GaAlTe3 (space group No. 9)
functional: LAK
electron effective mass: 0.24 m_e

BaGeAs2O8 (space group No. 12), Ge_As^{×}, 36-atom cell, from the pure elements
functional: r²SCAN
remark: doubtful: two programs disagree under PBEsol
defect formation enthalpy ΔHf: 1.19 eV

NaSe (space group P63/mmc), As substituting for Se, 1 in 16
functional: r2SCAN+D4
remark: doubtful: it includes the strain energy of another functional's geometry
energy of substitution: 1.69 eV

LaNi3Cu2 (space group No. 191), La_i^{×}, 36-atom cell
functional: r²SCAN
maximum displacement of a host atom from its unrelaxed position: 1.115 Å

CaAg2Si2 (space group No. 139), Ag_Ca^{×}, 25-atom cell, from the pure elements
functional: r²SCAN
defect formation enthalpy ΔHf: 3.56 eV

BaTeI (space group C2/m), neutral I vacancy, 30-atom cell, from the pure elements
functional: optB88-vdW
remark: doubtful: it includes the strain energy of another functional's geometry
defect formation enthalpy ΔHf: 3.17 eV

Cu2SiSeTe2(010) surface (space group No. 36), 7.0 Å film
functional: r²SCAN
surface energy σ: 0.15 J/m^2

Sr2OsO6 (space group P-3), Sc substituting for Sr, 1 in 6
functional: HSE
calculated largest Eg near the Fermi energy: 1.461 eV
calculated occupied-unoccupied gap: 0.000 eV
cell spin magnetic moment: 1 Bohr magnetons
max. atomic spin moment ms: 0.270 Bohr magnetons

Hf3Ti3C2N4 (space group No. 156), Nb_Hf (site 2 of 3), 1 in 12
functional: TM
remark: doubtful: it includes the strain energy of another functional's geometry
energy of substitution: 1.33 eV

Mg2B (space group C2/m)
functional: HSE
density of electronic states g(E) within roughly 0.4 eV on either side of the Fermi level: 0.252 states/eV per atom

triclinic CuWO4 (space group No. 2), Ir_Cu, 1 in 4
functional: HISS
remark: not the ground state
cell spin magnetic moment: 2 Bohr magnetons
max. atomic spin moment ms: 0.843 Bohr magnetons

Rb2VF4 (space group No. 139), Ba_Rb, 1 in 8
functional: r²SCAN
calculated largest Eg near the Fermi energy: 1.686 eV
calculated occupied-unoccupied gap: 0.000 eV